According to rev-vdW-DF2, monoclinic Cd$_2$KCsSPo$_2$ (space group Cm) (+3.6% biaxial strain parallel to (001), zero out-of-plane strain) has a strain energy per atom of 11.30 meV atom⁻¹ and a direction-averaged in-plane stress σ$_{ip}$ (positive for tension) of 1.232 GPa.